[rev-vdW-DF2] substitutional zirconium impurity on a host site 0.7 Å below the stepped (211) face of rhodium: height of Zr above the clean surface's top atoms = -0.47 Å, displacement of Zr from the lattice site = 0.25 Å, distance from Zr to the nearest Rh = 2.65 Å, Bader charge of Zr = 1.54 e, largest displacement of a host atom = 0.08 Å